Formula	Space group	Case	Method	Volume per atom [Å^3/atom]
As4 Be2 Si1 Sn1	No. 82	+0.8% biaxial strain in the (110) plane	PBEsol	20.5
Ti10CdIn	C2/m	-	HSE12	17.7
In1 Y3 Zn2	No. 123	-	r2SCAN+SOC	23.9
Ga2 S1 Te3 Zn1	No. 1	-	PBEsol	27.3
Be1 Hg2 Te4 Zn1	No. 160	+1.2% biaxial strain in the (10-10) plane	MACE-MPA-0 (machine-learned potential)	31.7
Ga1 Sc3 Zn2	No. 164	-	LDA	17.2
Al1 Bi1 F6	No. 148	at 4 GPa	PET-MAD-S 1.6 (machine-learned potential)	12.3
cadmium gallate	No. 111	-	r2SCAN	14.0
Fe1 Hf1 In1 Ir1	No. 216	+2.4% biaxial strain in the (110) plane	r2SCAN	16.4
ordered NbW0.5Mo0.5	No. 225	-	PBEsol	16.4
Be1 Te2 Zn1	No. 160	+1.2% biaxial strain in the (0001) plane	MACE-MPA-0 (machine-learned potential)	26.7
Ca1 Ga1 Zr1	No. 129	-	vdW-DF3-opt2	24.9